First-principles data

## α-cristobalite SiO2(101) with 4.9 single silanols per nm², reaction O-Ta(NMe2)4* + O3 → O-Ta(NMe2)3(NMeCH2-OOOH)* (oxidant's insertion; following O-H* + Ta(NMe2)5 → O-Ta(NMe2)4* + HNMe2; the grafted Ta is bonded to one O of the surface), 1.63 nm² cell
RPBE//r2SCAN+rVV10 results
remark: not checked against measurements; a higher saddle may lie on the way; a spin crossing wasn't calculated; an electron probably moves on adsorption; its electronic state is in doubt; one determinant describes ozone poorly; the surface has already gained unpaired spins
activation barrier from the adsorbed state: 0.59 eV